Simulation summary

Calculations on Ti2Nb2CN3 [Pmmm] (+2% biaxial strain in the (100) plane, other dimensions held) with DFT (PBEsol) yield an energy difference ΔE with respect to the unstrained lattice of 16.88 meV per atom and an average in-plane stress (σxx + σyy)/2 (tensile > 0) of 13.56 GPa. Calculations on TaNbTiN3 [P-6m2] (ε_[11-20] = +1%, uniaxial) with PET-OMat-S (machine-learned potential) yield an energy difference ΔE with respect to the unstrained lattice of 1.492 meV per atom and an axial stress under uniaxial loading (tensile positive) of 4.459 GPa. Calculations on MgZn5O6 [P3m1] (ε_biax = +2% in the (0001) plane) with rigid-ion Morse (force field) yield an energy difference ΔE with respect to the unstrained lattice of 4.490 meV per atom and an average in-plane stress (σxx + σyy)/2 (tensile > 0) of 2.821 GPa. With DFT (PBE), we obtain for epsilon-iron monosilicide [P213] (ε_biax = -1% in the (111) plane) an energy difference ΔE with respect to the unstrained lattice of 3.459 meV per atom and an average in-plane stress (σxx + σyy)/2 (tensile > 0) of -4.981 GPa. With optB88-vdW, we obtain for GaAlAsSb [P3m1] (+2% biaxial strain in the (0001) plane, other dimensions held) an energy difference ΔE with respect to the unstrained lattice of 8.864 meV per atom and an average in-plane stress (σxx + σyy)/2 (tensile > 0) of 2.479 GPa. With DFT-LDA, we obtain for In3P2As [P3m1] (ε_biax = +0.75% in the (0001) plane) an energy difference ΔE with respect to the unstrained lattice of 1.231 meV per atom and an average in-plane stress (σxx + σyy)/2 (tensile > 0) of 1.014 GPa. Calculations on WGeSi2O8 [C2/m] (uniaxial ε_[010] = +1%, ε⊥ = 0) with DFT (PBEsol) yield an energy difference ΔE with respect to the unstrained lattice of 1.294 meV per atom and an axial stress under uniaxial loading (tensile positive) of 5.109 GPa. With DFT (PBEsol), we obtain for zinc-blende gallium nitride [F-43m] (ε_biax = -1.2% in the (110) plane) an energy difference ΔE with respect to the unstrained lattice of 4.318 meV per atom and an average in-plane stress (σxx + σyy)/2 (tensile > 0) of -4.998 GPa. Calculations on GeBi4Te7 [P-3m1] ((0001) biaxial strain, ε∥ = +3%, ε⊥ = 0) with rev-vdW-DF2 yield an energy difference ΔE with respect to the unstrained lattice of 15.30 meV per atom and an average in-plane stress (σxx + σyy)/2 (tensile > 0) of 2.299 GPa. With DFT (PBEsol), we obtain for a sheet of BiSbTe3 (+4.5% biaxial strain in its plane) an energy difference ΔE with respect to the unstrained lattice of 26.74 meV per atom and an average in-plane stress (tensile positive) of 2.835 N/m. With vdW-DF-cx, we obtain for Li4NaF5 [I4/mmm] (+2.25% shear strain between [001] and [100]) an energy difference ΔE with respect to the unstrained lattice of 0.675 meV per atom and a tangential stress of 0.978 GPa. With r2SCAN meta-GGA, we obtain for SnSiGe [Cm] (+1.6% biaxial strain in the (100) plane) an energy difference ΔE with respect to the unstrained lattice of 5.939 meV per atom and an average in-plane stress (σxx + σyy)/2 (tensile > 0) of 2.283 GPa. Calculations on Ba2SrTi3O9 [Amm2] (ε_biax = -0.8% in the (001) plane) with DFT (PBEsol) yield an energy difference ΔE with respect to the unstrained lattice of 2.019 meV per atom and an average in-plane stress (σxx + σyy)/2 (tensile > 0) of -3.020 GPa. Calculations on Li2TaNbO6 [C2] (uniaxial ε_[001] = +3%, ε⊥ = 0) with DFT (PBEsol) yield an energy difference ΔE with respect to the unstrained lattice of 2.791 meV per atom and an axial stress under uniaxial loading (tensile positive) of 2.849 GPa. Calculations on CaCu2O4 [I41/a] (-3% biaxial strain in the (001) plane) with DFT (PBEsol) yield an energy difference ΔE with respect to the unstrained lattice of 13.55 meV per atom and an average in-plane stress (σxx + σyy)/2 (tensile > 0) of -6.577 GPa. With rigid-ion Morse (force field), we obtain for Ba2ZrTiO6 [P4/mmm] (ε_[110] = +3%, uniaxial) an energy difference ΔE with respect to the unstrained lattice of 9.096 meV per atom and an axial stress under uniaxial loading (tensile positive) of 6.941 GPa.